Compound & Symmetry & Case & Functional & Remark & Result \\
\hline
intermetallic Mg3Au2Ag3 & P-62m, #189 & - & LDA (VWN) & - & density of states within about 0.2 eV of the Fermi energy 0.299 states/eV per atom \\
intermetallic PdAuIn4 & P4/mmm, #123 & - & optB88-vdW & - & density of states within about 0.2 eV of the Fermi energy 0.373 states/eV per atom \\
epsilon-Au3In & - & - & r²SCAN & - & density of states within about 0.2 eV of the Fermi energy 0.291 states/eV per atom \\
intermetallic Sc2PdCu & P4/mmm, #123 & - & MGGAC & - & density of states within about 0.2 eV of the Fermi energy 0.653 states/eV per atom; mean Fermi velocity ⟨v_F⟩ 5.337 10⁵ m/s \\
intermetallic SrZnGa2Sn & Imm2, #44 & - & HISS & - & density of states within about 0.2 eV of the Fermi energy 0.145 states/eV per atom \\
intermetallic W2Ag2CuAl3 & P4mm, #99 & - & LAK & - & density of states within about 0.2 eV of the Fermi energy 0.532 states/eV per atom \\
Ir2CuZn & P4mm & +1.5% uniaxial strain along [100] & optB88-vdW & - & density of states within about 0.2 eV of the Fermi energy 0.793 states/eV per atom; mean Fermi velocity ⟨v_F⟩ 3.349 10⁵ m/s; E(ε) − E(0) 2.470 meV per atom; uniaxial normal stress (compression negative) 3.398 GPa \\
intermetallic Ti2Nb2Ru & R-3m, #166 & - & HSE06 & - & density of states within about 0.2 eV of the Fermi energy 0.777 states/eV per atom \\
Er3InN & Pm-3m & - & LDA (VWN) & - & density of states within about 0.2 eV of the Fermi energy 7.295 states/eV per atom; spin polarization near the Fermi level -95.18 %; largest on-site spin moment 2.520 μB \\
MoS2Se2V & P3m1, #156 & - & PBEsol+SOC & - & density of states within about 0.2 eV of the Fermi energy 0.314 states/eV per atom; largest on-site spin moment 0.721 μB; largest absolute orbital contribution to an atom's magnetic moment 0.001 μB \\
SrNiSn2Ge & I4mm & - & WC & - & density of states within about 0.2 eV of the Fermi energy 0.302 states/eV per atom \\
intermetallic Pd4Ag3 & I4/mmm, #139 & - & r2SCAN+SOC & - & density of states within about 0.2 eV of the Fermi energy 0.692 states/eV per atom \\
TiWN2 & Pmmn & - & r²SCAN & - & density of states within about 0.2 eV of the Fermi energy 0.156 states/eV per atom \\
D019 Mg3Y & - & - & mBEEF & - & density of states within about 0.2 eV of the Fermi energy 0.726 states/eV per atom \\
intermetallic VCr2 & I4/mmm, #139 & - & TM & - & density of states within about 0.2 eV of the Fermi energy 0.510 states/eV per atom; mean Fermi velocity ⟨v_F⟩ 5.296 10⁵ m/s \\
Ru3Ir & Pmm2 & - & HISS & - & density of states within about 0.2 eV of the Fermi energy 0.666 states/eV per atom; mean Fermi velocity ⟨v_F⟩ 6.807 10⁵ m/s \\
intermetallic Ta4Nb3 & P6/mmm, #191 & -1.2% biaxial strain in the (0001) plane & PBEsol & - & density of states within about 0.2 eV of the Fermi energy 0.875 states/eV per atom; ⟨σ_∥⟩ (tension positive) -4.334 GPa \\
yttrium indium oxide (Y4In2O) & I4/mmm, #139 & - & PBEsol & doubtful: the average over energy may be far from the value at the Fermi level itself, and can even change the other way & density of states within about 0.2 eV of the Fermi energy 0.508 states/eV per atom \\
niobium tungsten titanium carbide (NbW3TiC5) & P3m1, #156 & - & WC & - & density of states within about 0.2 eV of the Fermi energy 0.505 states/eV per atom; largest on-site spin moment 0.000 μB; spin polarization near the Fermi level 15.56 % \\
intermetallic NbCoGa2 & P4/mmm, #123 & -3% uniaxial strain along [100], other dimensions held & HSE12s & - & density of states within about 0.2 eV of the Fermi energy 0.355 states/eV per atom; spin polarization near the Fermi level -35.94 %; largest on-site spin moment 1.785 μB \\
SeTe5Zr3 & P3m1, #156 & +1.6% biaxial strain in the (0001) plane & HSE06+D3(BJ) & - & density of states within about 0.2 eV of the Fermi energy 0.168 states/eV per atom; E(ε) − E(0) 4.579 meV per atom; ⟨σ_∥⟩ (tension positive) 1.636 GPa \\
CSZr2 MAX phase & P6_3/mmc, #194 & +1.5% biaxial strain in the (10-10) plane & r²SCAN & - & density of states within about 0.2 eV of the Fermi energy 0.210 states/eV per atom; E(ε) − E(0) 7.737 meV per atom; ⟨σ_∥⟩ (tension positive) 5.215 GPa \\
AgCuAl2 & I-4m2 & - & LDA & - & density of states within about 0.2 eV of the Fermi energy 0.346 states/eV per atom; mean Fermi velocity ⟨v_F⟩ 9.606 10⁵ m/s \\
intermetallic VW2 & P-3m1, #164 & - & HSE06 & - & density of states within about 0.2 eV of the Fermi energy 0.486 states/eV per atom; mean Fermi velocity ⟨v_F⟩ 6.113 10⁵ m/s \\
delta′-NTi2 & - & +2% biaxial strain in the (001) plane, other dimensions held & r²SCAN & - & density of states within about 0.2 eV of the Fermi energy 0.450 states/eV per atom; E(ε) − E(0) 15.66 meV per atom; ⟨σ_∥⟩ (tension positive) 9.411 GPa \\
NiB & Cmcm & +4.5% shear strain between [010] and [100] & BEEF-vdW & - & density of states within about 0.2 eV of the Fermi energy 0.311 states/eV per atom; mean Fermi velocity ⟨v_F⟩ 4.377 10⁵ m/s; E(ε) − E(0) 6.523 meV per atom; shearing stress 5.700 GPa \\
CaAgZnSi2 & I-4m2 & - & HSE06 & - & density of states within about 0.2 eV of the Fermi energy 0.152 states/eV per atom \\
intermetallic Fe2RuZn3 & P4/mmm, #123 & - & HSEsol & doubtful: the cell isn't fully relaxed & density of states within about 0.2 eV of the Fermi energy 0.314 states/eV per atom; spin polarization near the Fermi level -29.68 %; largest on-site spin moment 3.188 μB \\
nickel silver telluride (NiAgTe) & P4/nmm, #129 & on the lattice of NiCuTe & PBEsol & - & density of states within about 0.2 eV of the Fermi energy 0.407 states/eV per atom; orientationally averaged unscreened plasma frequency 5.054 eV; Drude ħω_p (ab-plane component) 5.289 eV; c-axis Drude plasma frequency 4.548 eV; mean ρ_0 × λ over crystal directions 12.03 10⁻¹⁶ Ω m²; resistivity–mean free path product in the basal plane 11.05 10⁻¹⁶ Ω m² \\
intermetallic TaVMoRu & P4mm, #99 & +1.5% biaxial strain in the (100) plane & r²SCAN & - & density of states within about 0.2 eV of the Fermi energy 0.399 states/eV per atom; mean Fermi velocity ⟨v_F⟩ 3.794 10⁵ m/s; E(ε) − E(0) 10.66 meV per atom; ⟨σ_∥⟩ (tension positive) 7.315 GPa \\
tantalum nickel silicide (TaNiSi) & F-43m, #216 & at 20 GPa & r²SCAN & - & density of states within about 0.2 eV of the Fermi energy 0.650 states/eV per atom; mean Fermi velocity ⟨v_F⟩ 4.238 10⁵ m/s; orientationally averaged unscreened plasma frequency 5.078 eV; mean ρ_0 × λ over crystal directions 8.784 10⁻¹⁶ Ω m² \\
niobium tungsten ruthenium carbide (NbW2RuC4) & Cmm2, #35 & - & HSE06 & - & density of states within about 0.2 eV of the Fermi energy 0.170 states/eV per atom \\